DFT results

ωB97M-V/C-PCM//B3LYP-D4 predicts that the aqueous cleavage of the Si-C bond of SiF3-C6H5 (a cluster model of a low-k film, as made or after a plasma) by acid hydrolysis with H3O⁺ (3 further explicit waters, etchant at 1 mol/L, associative path) (remark: this method missed its lab check; probably too high, as the hydronium must stay beside the bond) has a largest free energy barrier at 25 °C measured from the reactants or any preceding minimum of 158.5 kJ/mol and a common logarithm of the transition-state theory (TST) rate per bond per second in 1 molar etchant at 25 °C of -15.0.